Simulation summary

ordered Hf0.5Ti0.5O2 (space group #26) by r2SCAN+D3(BJ)-ATM → calculated bandgap 3.2 eV [experiment: Hf0.5Ti0.5O2 (orthorhombic, Pbcn): optical gap 3.42 eV (film, annealed, indirect allowed transition, XPS Hf:Ti 0.38:0.62, optical absorption)]
Ta3VN4O4 (space group #8) by rSCAN → calculated Eg (direct) 1.557 eV
HfWCo2 (space group #123) by PBEsol → formation energy from the elements -0.1 eV atom⁻¹
SrInMnO4 (space group #107) by rSCAN (remark: not the ground state; doubtful: it includes the strain energy of another functional's geometry) → formation energy from the elements -2.1 eV atom⁻¹
Cu2InAlO4 (space group C2/m) by SevenNet-0+D3(BJ) (machine-learned potential) → volume 12 Å³/atom
Co3Ni2Si10 (space group #166), -3% [1-100] uniaxial strain by r2SCAN+rVV10 → calculated bandgap 0.0 eV
AlB2As3 (space group P-3m1), at 3 GPa by PBE+D3(BJ) → a-axis length 3.331 angstrom, cell length c 19.32 angstrom, ρ_calc 4.890 g cm⁻³, average nearest-neighbour interatomic distance 2.066 angstrom, shortest center-to-vertex distance in the Al coordination polyhedron 2.100 angstrom, longest Al–neighbour distance in the first coordination sphere 2.100 angstrom
demicheleite-(Cl) (BiSCl) by r2SCAN+D3(BJ) → hole effective mass mh* harmonically averaged over directions 0.794 m₀
InGaO3 (space group C2/m) by r2SCAN → calculated Eg (direct) 2.166 eV [experiment: band gap 3.3 eV (β-Ga2O3 type, approximate)]
GeSb2S2Te2 (space group #160) by rVV10 → lowest optical phonon frequency at Γ (imaginary shown as negative) 35.91 cm^-1
WTiSi2 (space group Pmm2) by r2SCAN → formation energy from the elements -0.3 eV atom⁻¹
CdCl2-type NiCl2, P = 4.5 GPa by PET-OMat-S+D3(BJ) (machine-learned potential) → lowest optical phonon frequency at Γ (imaginary shown as negative) 193.9 cm^-1
SiO2 (space group C2), +1% biaxial strain in the (001) plane by CHGNet 0.3.0+D3(BJ) (machine-learned potential) → strain energy 1.008 meV atom⁻¹, average in-plane normal stress (+ tensile, − compressive) 0.977 GPa
YTaBr7Cl (space group #1), (100) plane strained biaxially by +2.4% by PBE+D3(BJ) → strain energy 1.677 meV atom⁻¹, average in-plane normal stress (+ tensile, − compressive) 0.427 GPa
ZnGeO3 (space group #12), at the lattice parameters of ZnSnO3 by PBEsol → average nearest-neighbour interatomic distance 1.981 angstrom, Ge-site bond length averaged over the 6 nearest neighbours 2.042 angstrom
WSTe (space group #160), P = 1 GPa by vdW-DF-cx → hole effective mass mh* harmonically averaged over directions 0.769 m₀
Cd2HgTe3 (space group #44) by PBE → B0 35 GPa
HfGe2Si3N8 (space group Pm), +1.6% biaxial strain in the (100) plane by PBEsol → volume 12 Å³/atom
CuAu-ordered In0.5Ga0.5Sb, (001) plane strained biaxially by -2% by PBEsol → lowest optical phonon frequency at Γ (imaginary shown as negative) 38.73 cm^-1
MgCdPCl (space group Pmm2) by PBE → G_VRH 13.10 GPa, aggregate Young's modulus Y (VRH) 34.34 GPa, polycrystalline Poisson's ratio ν (Hill average) 0.310, longitudinal wave velocity of the polycrystalline aggregate 3.918 km/s, speed of sound (shear waves, polycrystal) 2.055 km/s
LuTiGe (space group #129) by PBE → calculated bandgap 0.0 eV
GeWO5 (space group I4mm), at 1.5 GPa by PBE → volume 16 Å³/atom
wurtzite MgTe (space group P63mc), +0.5% biaxial strain in the (0001) plane by PBE → hole effective mass mh* harmonically averaged over directions 0.456 m₀, strain energy 0.305 meV atom⁻¹, average in-plane normal stress (+ tensile, − compressive) 0.296 GPa
LiScS2 (space group #166) by PET-OMat-S (machine-learned potential) → formation energy from the elements -1.8 eV atom⁻¹